Calculated properties

revTPSS run on AuZrBeLi [F-43m] finished: cell volume per atom = 15.2 Å^3/atom